Calculated properties

PBEsol on HSE06 geometries gives a nearest-neighbor O_As–H_i pair in zinc-blende AsGa (charge +1, spin 1/2, about Cs symmetry, nucleus: Ga with 4 As at 2.45 to 2.46 Å, 3.95 Å from the atom with the most spin) (remark: this charge is never the stable one; the isotropic part lacks core polarization) an isotropic hf interaction constant a of ⁶⁹Ga of 85.2 MHz and an axial hyperfine coupling constant b of ⁶⁹Ga (with A∥ = a + 2b) of 5.04 MHz.
HSE06-D3(BJ)//r²SCAN+rVV10 gives the reaction O-H* + Pt(acac)2 → O-Pt(acac)* + Hacac (first ligand exchange) on hydroxylated α-Al2O3(0001), with 15.3 bridging OH per nm² (1.37 nm² cell) a computed pre-reaction bandgap of the thin slab with surface states included of 5.60 eV, an E_HOMO (slab, vs. vacuum, before reaction) of -6.36 eV, a vacuum-referenced LUMO level of the slab prior to the reaction of -0.76 eV, a computed gap between the highest occupied and lowest unoccupied levels of the reacted thin slab (surface states included, any gaseous product removed) of 3.97 eV, an E_HOMO − E_vac of the slab after the reaction step with any gaseous product removed of -5.35 eV and a lowest unoccupied orbital energy of the slab on the vacuum scale after the step, once any gaseous product has left of -1.37 eV.
PBEsol predicts that the band of the rock of CH3 bonded to Si (mixed with the bend of OH bonded to Si; the highest in wavenumber of 3 such; 4 modes per cell) at the reacting site after the step O-H* + SiMe3(NMe2) → O-SiMe3* + HNMe2 on hydroxylated (101) face of α-cristobalite SiO2 with 4.9 OH nm⁻² present as single silanols (simulation cell of 1.6 nm²) (remark: not checked against measurements; the product may have lower forms; rough, from few k-points) has an integrated IR absorption intensity per cell, summed over both in-plane polarisations of 690 km/mol.
binary-encounter-Bethe (BEB) theory on Hartree-Fock orbitals with an ωB97M-V threshold gives gaseous SeO3 (name: selenium trioxide) (remark: this method missed its lab check) a maximum total electron ionization cross section σ_max of 6.29 Å².
HSE06 predicts that an N vacancy near the interface of SiO2 on Si3N4 (model 2) (4.9 Å into the amorphous Si3N4 from interface 2, at a site bonded to 3 Si) (remark: one site in one model; a metastable level; not converged with the cell's size; this method missed its lab check; includes rebonding) has an ε_vert(0→-1) − E_VBM(a-Si3N4) of 3.62 eV, a relaxation energy after the vertical transition from charge 0 to -1 of 1.54 eV, an ε_vert(-1→0) − E_VBM(a-Si3N4) of 0.81 eV, a relaxation energy after the vertical transition from charge -1 to 0 of 1.26 eV and a ΔQ between the relaxed geometries of charge states 0 and -1 of 4.0 amu^½ Å.
rev-vdW-DF2 predicts that Rh(hexafluoroacetylacetonate)* + O* → Rh* + CF3C(O)2CHC(CF3)O* on Rh(100) (hfac: hexafluoroacetylacetonate) (remark: this method missed its lab check; a bond is so stretched that an adsorbate may be little more than its pieces; the saddle is only one stage's, and another may be higher; the barrier may be too low, as DFT didn't follow the whole path; the barrier may be far too high, as the path may not begin at the reactant's lowest pose; DFT didn't follow the whole path) has a barrier height from the separately adsorbed reactants of 1.45 eV.
rev-vdW-DF2 predicts that an ordered monolayer of the sulfonic acid C8H18O3S (R-SO3H → RSO3* + ½ H2, R = octyl) on bare (111)-oriented iridium surface (remark: this kind of calculation missed its lab check) has a grafting density giving the lowest per-molecule energy (of 3.93, 4.49 and 5.24) of 3.93 molecules/nm².
r²SCAN + harmonic transition-state theory predicts that interstitial F (F_i) diffusion in cubic RuTi in Pm-3m, no. 221 (remark: not checked against measurements; most of the impurity would be trapped at vacancies, so a measured diffusivity would be lower) has a log₁₀[D(100 °C)/(m² s⁻¹)] of -16.1, a log₁₀[D(400 °C)/(m² s⁻¹)] of -12.3, a log₁₀[D(800 °C)/(m² s⁻¹)] of -10.5, an activation energy for diffusion from the Arrhenius slope at 400 °C of 0.64 eV and a base-10 logarithm of the Arrhenius prefactor for diffusion in m²/s at 400 °C of -7.5.
PBEsol predicts that tetragonal (P42/nmc) Hf0.5Zr0.5O2 with Ba on 6.25% of the cation sites and compensating vacancies on 3.12% of the O sites (clamped to the polar phase's (111) plane at 0% biaxial strain, in its own lowest orientation, one quasi-random Hf15Zr15Ba2O62 cell) (remark: not checked against measurements; the tetragonal cell is distorted, and is tetragonal only on average) has a shortest pseudocubic lattice parameter of 5.097 Å, an intermediate axis length of the pseudocubic unit cell of 5.162 Å and a largest pseudocubic lattice parameter of 5.188 Å.
rev-vdW-DF2 predicts that the band of the Al-N stretch of NH2 bonded to Al (2 modes per cell) at the reacting site before the step N-H* + SiMe3(NMe2) → N-SiMe3* + HNMe2 on AlN(10-10) passivated with one NH2 group on every outermost Al and one H atom on every outermost N (simulation cell of 0.9 nm²) (remark: not checked against measurements) has an IR intensity per cell from the dynamic dipole normal to the surface of 41 km/mol.
rev-vdW-DF2 predicts that an ordered monolayer of the carboxylic acid C19H38O2 (R-COOH → RCOO* + H*, R = octadecyl, H* on a surface anion) on bare RuO2(110) (3.4 molecules per nm², 2 per cell) (remark: not checked against measurements; r2SCAN+rVV10's magnetism here may be an artefact) has a substrate workfunction (WF) before SAM deposition of 5.68 eV.
ωB97M-V/SMD//B3LYP-D4 gives the aqueous cleavage of the Si-Si bond of SiH2(SiH3)-SiH3 (a cluster model of silicon) by F⁻ (no further explicit waters, etchant at 1 mol/L, associative path) (remark: this method missed its lab check; rough, as its top isn't a saddle; with so few waters the barrier may be far off) a gas-phase electronic contribution to the activation free energy at 25 °C of 79.5 kJ/mol, a ΔΔG‡_solv (continuum model, 25 °C) of -24.3 kJ/mol, a ZPE contribution to ΔG‡ at 25 °C of -3.1 kJ/mol, a ΔH_therm contribution to ΔG‡(25 °C) of -0.6 kJ/mol and a −TΔS‡ at 25 °C of -0.3 kJ/mol.
LC-ωPBE-D3(BJ)/SMD//B3LYP-D4 predicts that the aqueous cleavage of the Si-O bond of Si(OH)3-OH by acid hydrolysis with H3O⁺ (2 further explicit waters, etchant at 1 mol/L, associative path) (remark: this method missed its lab check; the change with temperature is unreliable; probably too high, as the hydronium must stay beside the bond) has a log10 of the reaction rate per bond in 1/s from the Eyring equation at 80 °C with 1 M etchant of 2.8 and a log10 of the reaction rate per bond in 1/s from the Eyring equation at 160 °C with 1 M etchant of 3.1.
ωB97X-D3(BJ) gives the Mo(CH2CHCH2)4 + HI → Mo(CH2CHCH2)3I + CH3CHCH2 protolysis transition state in the gas phase (step 1 of the 2-step path with 2S+1 = 1) a d(Mo–C) for the bond broken by the reaction of 2.31 Å, a Mayer bond order of the reaction's scissile Mo–C bond of 1.50, a d(H–I) for the bond broken by the reaction of 1.96 Å, a Mayer bond order of the reaction's scissile H–I bond of 0.53, a Mo–I distance (bond formed in the reaction) of 5.35 Å and a bond order (Mayer) of the Mo–I bond formed on going from reactants to products of 0.09.
r²SCAN molecular dynamics gives one impact of a neutral 5 eV F atom on F/Si(100)-(2×1) (two F per dimer, one on each atom) (normal incidence, impact parameter 1.31 Å to Si (2.5 Å below the top) and 0.63 Å to another Si (3.9 Å below the top), slab at 0 K) (remark: not checked against measurements; one trajectory, not a mean) a relaxed depth of the retained F below the topmost host atom (negative if above) of 3.0 Å, a number of the slab's bonds left broken between the atoms that remain, after relaxing of 1 and a number of new bonds in the slab between the atoms that remain, after relaxing of 0.00.
r²SCAN molecular dynamics predicts that a primary knock-on oxygen atom in GaInO4Zn (layered Ga/Zn-ordered phase, b < a < c, coordinated to 1 Ga + 3 In, 182 atoms, T = 0 K, direction about 3° from [010] at 43° to the closest bond, passing 0.2 Å from the O atom 3.3 Å along the path, one run at 15.7 eV recoil) (remark: may be off, as a trajectory didn't conserve energy well; may depend on the k-points and the cell's size) has a potential energy increase ΔU with respect to the ideal lattice after 27.36 fs of 9.93 eV, a potential energy increase ΔU with respect to the ideal lattice after 42.33 fs of 10.71 eV, a potential energy increase ΔU with respect to the ideal lattice after 62.83 fs of 10.14 eV, a potential energy increase ΔU with respect to the ideal lattice after 93.12 fs of 11.91 eV, a potential energy increase ΔU with respect to the ideal lattice after 141.31 fs of 10.49 eV and a potential energy increase ΔU with respect to the ideal lattice after 210.94 fs of 10.04 eV.
r²SCAN+rVV10 predicts that an O vacancy near the SiO2/Si0.5Ge0.5(001) interface, Si0.5Ge0.5 coherently strained to Si (2.0 Å into the amorphous SiO2 from interface 1, total charge 0, reaction: Si-Si + HF → Si-F + H-Si) (remark: one path at one site in one model; an end point may not be fully relaxed; the path dips below its end; the products have a lower arrangement; not checked against measurements) has an energy change from the isolated neutral site and gaseous HF to the final state of -0.96 eV.
r²SCAN-D4//ωB97X-D3(BJ) predicts that the addition MoOF4(g) + N2H4(g) → Mo(NH2NH)(OH)F4(g) (remark: not checked against measurements) has a reaction enthalpy ΔH_r (298 K) of -28.8 kJ/mol.
HSE06 on r²SCAN geometries gives a Zn atom (bonded to 4 O at 1.94 to 2.00 Å) (the 2nd highest in coupling of 3 such) in amorphous Ga-Zn oxide (Ga:Zn = 1:5) (defect-free, quenched sample 7) (remark: such values missed their lab check; a learned potential made the glass) a ⁶⁷Zn NQCC (C_Q) of 9.1 MHz.
r²SCAN on HSE06 geometries predicts that the point defect Ta_Zr in monoclinic O2Zr in P21/c, no. 14 (q = 0, S = 1/2, approximately C1 symmetry) has a total spin population on the O atoms of 0.24 electrons, a total spin population on the Ta atoms of 0.60 electrons and a total spin population on the Zr atoms of 0.16 electrons.
rev-vdW-DF2 predicts that adsorbed CH3CH(CH)NCHCNC(CH3)CH3 on Co/Si-terminated CoSi2(110) has a total net Bader charge summed over the adsorbate atoms of -2.16 e, a ΔΦ_ads at an area of 1.62 nm² per adsorbate of -1.13 eV and a highest harmonic vibrational frequency of the adsorbate of 3040 cm⁻¹.
PBEsol ΔSCF on r²SCAN+rVV10 geometries predicts that an Al atom (in C2H6Al; bonded to 2 C, and to 2 S of the surface) of the adsorbed product of the step S-H* + AlMe3 → S-AlMe2* + CH4 on Ge(100)-2×1 surface saturated with H–Ge–Ge–SH dimers, all oriented the same way within a row (areal coverage of 0.78 per square nanometer) (remark: not checked against measurements; the product may have lower forms) has a XPS chemical shift of Al 2p3/2 with respect to Al bound to 3 C in gaseous trimethylaluminium of -1.62 eV.
TASK predicts that O_i near the a-SiO2/1L-MoS2 interface (in a-SiO2, 7.8 Å from interface 2, nearest neighbours 1 O + 1 Si (q = 0) and 2 Si (q = -2)) (remark: one site in one model; the same calculation in HSE06 missed its lab check) has a Fermi level at the 0/-2 charge-state crossover, relative to the monolayer MoS2 VBM of 0.81 eV.
RPBE//rev-vdW-DF2 gives adsorbed AlI3 on θ-CuAl2(101) with mixed Al/Cu termination (remark: the same calculation in rev-vdW-DF2 missed its lab check on binding energies) a ΔG of adsorption at 200 °C and a pressure of 10 Pa, harmonic adsorbate model of 0.40 eV, a ΔG of adsorption at 300 °C and a pressure of 10 Pa, harmonic adsorbate model of 0.66 eV and a ΔG of adsorption at 400 °C and a pressure of 10 Pa, harmonic adsorbate model of 0.92 eV.
transition-state theory on RPBE with r²SCAN+rVV10's prefactor gives one Ta adatom on strained Cu(100) (ε_xx = ε_yy = +1.5%) (remark: not checked against measurements; functionals disagree on its spin; the prefactor is assumed, and may be tenfold off) a surface exchange rate per path for the adatom at 25 °C of 1.7e+08 s⁻¹, a surface exchange rate per path for the adatom at 100 °C of 1.2e+09 s⁻¹, a surface exchange rate per path for the adatom at 250 °C of 1e+10 s⁻¹ and a surface exchange rate per path for the adatom at 400 °C of 3.4e+10 s⁻¹.
RPBE//rev-vdW-DF2 predicts that the reaction Mo(PhEt)2* → Mo(cyclo[C(CHCH3)CHCHCHCHCH])(PhEt)* + H* on Mo(321) precovered with 7.8 O per nm² (1.67 nm² cell, PhEt: ethylbenzene) (remark: a pose with a barely broken bond is lower; an adsorbate's ring lies on the surface, and has nearly left its metal; an adsorbed state may be short-lived; the reactant is unbound in this method, so this means little) has an activation energy from the adsorbed reactant of 0.81 eV.
optB86b-vdW on r²SCAN geometries predicts that the point defect Os_N in hexagonal AlNTi2 in P63/mmc, no. 194 (remark: not checked against measurements) has a heat of solution of osmium (references: bulk Os, N2) of 8.71 eV.
BEEF-vdW on rev-vdW-DF2 geometries predicts that an ordered monolayer of the carboxylic acid C7H5F9O2 (R-COOH → RCOO* + ½ H2, R = 1H,1H,2H,2H-perfluorohexyl) on bare (0001)-oriented cobalt surface (coverage 2.72 molecules nm⁻², 1 per surface cell) (remark: this kind of calculation missed its lab check; such changes were mostly too negative) has a work-function modification Δϕ due to the coating of -0.46 eV.
r2SCAN gives a free-standing (10-10) slab, 1.9 nm thick, of trigonal Al3Pd2 in P-3m1, no. 164 (thickness 16 atomic layers, two Al-terminated surfaces, T = 300 K, I ∥ [0001]) (remark: not checked against measurements) a ballistic electrical conductance per unit width with a rigid -0.2 eV shift of the Fermi level of 8.38 G₀/nm, a ballistic electrical conductance per unit width with a rigid -0.1 eV shift of the Fermi level of 8.00 G₀/nm, a ballistic electrical conductance per unit width with a rigid +0.1 eV shift of the Fermi level of 8.06 G₀/nm and a ballistic electrical conductance per unit width with a rigid +0.2 eV shift of the Fermi level of 8.47 G₀/nm.
r²SCAN + T-matrix and Boltzmann transport gives the point defect W_In in zinc-blende AsIn (defect charge +1, spin moment 2 μ_B, concentration 1·10²⁰ cm⁻³, neglecting scattering by free electrons and holes) (remark: this method missed its lab check on dopants that give free carriers; the defect's scattering is probably a little low; leaves out scattering by the defect's spin or reorientation; the host's gap nearly or wholly closes in this functional) a lattice thermal conductivity suppression (1 − κ_L/κ_L,0) at 300 K of 26 % and an increase in inverse thermal conductivity at 300 K of 14 m K/kW.
r2SCAN predicts that an O atom (neighbours Ga at 1.89 Å (which has 4 O), Ga at 2.00 Å (5 O), Ga at 2.01 Å (4 O), In at 2.43 Å (6 O); 2.69 Å from the defect) at an O vacancy holding one H (charge 0; as H on metal; the missing O was bonded to 2 Ga; nearest metals Ga at 1.7 Å, Ga at 2.1 Å, Ga at 2.7 Å, Zn at 2.8 Å and Zn at 3.1 Å) in amorphous In-Ga-Zn-O (In:Ga:Zn = 1:4:1) (remark: a learned potential made the glass; it may ionize in a larger cell; this form is never the stable one in HSE06) has a s-channel spin population in the atom's projector augmented-wave sphere of 0.009 electrons and a spin-up minus spin-down p occupancy of the atom's PAW sphere of 0.036 electrons.
HSE06-D3(BJ)//r²SCAN+rVV10 predicts that a neutral Sn atom on Si's site in clean As-terminated Si(001)-(2×1) (surface supercell of 2.36 nm²) (remark: r2SCAN+rVV10 missed its lab check; includes a rearrangement of the surface) has an energy of the atom in the third layer under a dimer row relative to the ninth layer of 0.34 eV.